- W2Nb2V3CrC6 (Pm): HSEsol (remark: doubtful: it includes the strain energy of another functional's geometry) energy of mixing ΔE_mix (reference states: WNbV2C3 and WNbCr2C3, both in space group R3m) 9.093 meV atom⁻¹